Simulation summary

formula & space group & case & functional & remark & surface energy [J/m2] \\
\hline
tetragonal Pt8 W1 & I4/mmm & (001) facet, 5.8 Å thick film & PET-OMAD-S (machine-learned potential) & - & 2.4 \\
tetragonal As2 Cu2 Sr1 & P4/nmm & (100) facet, 10.6 Å thick film & HSE06 & doubtful: it includes the strain energy of another functional's geometry & 0.7 \\
orthorhombic Ba1 Mg2 O3 & Immm & (100) facet, 8.9 Å thick film & HSE06 & - & 1.3 \\
monoclinic Br6 Ir1 K2 & C2/m & (001) facet, 11.9 Å thick film & SevenNet-0 (machine-learned potential) & - & 0.1 \\
Zn2SeTe & I-42d & (110) surface, 14.5 Å film & WC & doubtful: it includes the strain energy of another functional's geometry & 0.4 \\
tetragonal Al1 Rh8 & I4/mmm & (110) facet, 22.7 Å thick film & HSE06 & doubtful: it includes the strain energy of another functional's geometry & 2.2 \\
tetragonal Mo1 Sc2 Si2 & P4/mbm & (100) facet, 6.7 Å thick film & HSE06 & doubtful: it includes the strain energy of another functional's geometry & 2.4 \\
Rb4IrO4 & I4/m & (100) surface, 4.1 Å film & HSE06 & not the ground state & 0.4 \\